hybrid DFT (HSE06) predicts that the (11-20) facet of HNiOCl (space group P6_3mc) (slab thickness = 8.3 Å) has a film thickness measured between the outermost atomic centers of 7.450 Å and a minimum atomic pair distance r_min of 0.960 Å.

DFT (PBEsol) gives the (0001) facet of Pd3AuBi2Sb6 (space group R-3) (slab thickness = 7.4 Å) (remark: doubtful) a density of electronic states g(E) within roughly 0.2 eV on either side of the Fermi level of 0.318 states/eV per atom.

DFT (r2SCAN) predicts that C substituting for O (3-fold site) in monoclinic BaBiO3 (space group C2/m) (8.33% C) has a density of electronic states g(E) within roughly 0.4 eV on either side of the Fermi level of 0.151 states/eV per atom.

vdW-DF2 gives MgHgS2 (space group Pna2_1) a theoretical bandgap of 1.56 eV.

r2SCAN+SOC gives the (001) facet of SiSn (space group I2_13) (7.1 Å slab, dangling bonds saturated with H) (remark: doubtful: it includes the strain energy of another functional's geometry) a surface formation energy with respect to the bulk and H2 molecules of -0.004 J/m2.

SOGGA gives a neutral Pt-site vacancy (V_Pt) (next to 8 Ni and 4 Pt) in Fe2Pt5Ni5 (space group C2/m) (36-atom simulation cell) a density of electronic states g(E) within roughly 0.4 eV on either side of the Fermi level of 1.215 states/eV per atom, a spin polarization ratio near the Fermi energy of -39.03 %, a total magnetic moment per cell of 32.96 μ_B and a largest single-site spin moment (m_max) of 3.008 μ_B.

hybrid DFT (HSE06) predicts that the (001) facet of Mg2PdSn2 (space group I4_1/amd) (slab thickness = 9.8 Å) (remark: doubtful) has a WF of 4.01 eV.

PET-MAD-S 1.6 (machine-learned potential) gives Ba2Pd6GaAs (space group R-3m) (remark: without LO-TO splitting) a highest-frequency Γ mode without LO–TO splitting of 279 cm-1.

SevenNet-0 (machine-learned potential) predicts that Mg6Pt2Ag (space group P-3m1) has a modulus of rigidity (Hill average) of 11.10 GPa, an E_VRH of 31.72 GPa, a c11 of 106.0 GPa, a c12 of 76.25 GPa, a c13 of 45.38 GPa and a c33 of 127.3 GPa.

rSCAN gives TaSnS2Se2 (space group P-3m1) a density of electronic states g(E) within roughly 0.4 eV on either side of the Fermi level of 0.289 states/eV per atom.

DFT (r2SCAN) predicts that neutral Ta on the vanadium site (Ta_V) in TaVFe4 (space group F-43m) (24-atom simulation cell) has a density of electronic states g(E) within roughly 0.4 eV on either side of the Fermi level of 0.744 states/eV per atom, a spin polarization ratio near the Fermi energy of 30.49 %, a total magnetic moment per cell of 36.12 μ_B and a largest single-site spin moment (m_max) of 2.355 μ_B.

r2SCAN+SOC predicts that the (001) facet of Ti2As (space group Pnma) (slab thickness = 4.1 Å) has a density of electronic states g(E) within roughly 0.2 eV on either side of the Fermi level of 1.234 states/eV per atom.